Simulation summary

- MgZnGa₂Al₂O₈ (#44), -0.5% equibiaxial strain in (001): GGA-PBEsol (remark: doubtful) harmonic mean of the directional hole effective masses 1.973 mₑ